{"formula": "MgCdZn2O4 (magnesium cadmium zinc oxide)", "sg": "Pm", "case": "(001) biaxial strain, ε∥ = +1.6%, ε⊥ = 0", "xc": "HSE06@PBE", "calculated Eg (direct) [eV]": 2.197}
{"formula": "Sr2ZrSnO6 (strontium zirconium tin oxide)", "sg": "I4/m", "case": "-0.8% uniaxial strain parallel to [001]", "xc": "HSE06@PBE", "calculated Eg (direct) [eV]": 6.096}
{"formula": "InAl3As4 (indium aluminum arsenide)", "sg": "R3m", "case": "-1.6% (0001) biaxial strain", "xc": "PBE", "calculated Eg (direct) [eV]": 0.783}
{"formula": "WMoSe2Te2", "sg": "P-6m2", "case": "+0.75% uniaxial strain parallel to [1-100]", "xc": "LAK", "calculated Eg (direct) [eV]": 0.598}
{"formula": "PbSiAs2", "case": "sheet", "xc": "LDA", "calculated Eg (direct) [eV]": 0.274}
{"formula": "alpha-CsCl", "sg": "Pm-3m", "xc": "GW (G0W0 from PBE)", "calculated Eg (direct) [eV]": 7.949, "observed": "band gap 8.3 eV (CsCl type, mostly low-temperature values)"}
{"formula": "cubic BaTiO3", "xc": "r2SCANh", "calculated Eg (direct) [eV]": 2.966, "observed": "band gap 3.41 eV (thermal gap from high-temperature equilibrium conductivity (above 600 C), conductivity minimum vs PO2)"}
{"formula": "K3Mo2O7I", "sg": "P6_3/mmc", "case": "keeping the K3Mo2O7Br lattice", "xc": "PBEsol", "calculated Eg (direct) [eV]": 2.817}
{"formula": "TlSbO3", "sg": "R-3", "xc": "PBEsol", "calculated Eg (direct) [eV]": 0.992}
{"formula": "ScAuZr2O6 (scandium gold zirconium oxide)", "sg": "I-42m", "case": "keeping the ScAgZr2O6 lattice", "xc": "optB88-vdW", "calculated Eg (direct) [eV]": 0.985}
{"formula": "HfSn3O8 (hafnium tin oxide)", "sg": "Pm", "case": "-0.8% uniaxial strain parallel to [100]", "xc": "PBE0", "calculated Eg (direct) [eV]": 4.700}
{"formula": "AlIn2GaAs4 (aluminum indium gallium arsenide)", "sg": "P-42m", "case": "-0.8% uniaxial strain parallel to [001]", "xc": "HSE06@PBE", "calculated Eg (direct) [eV]": 1.008}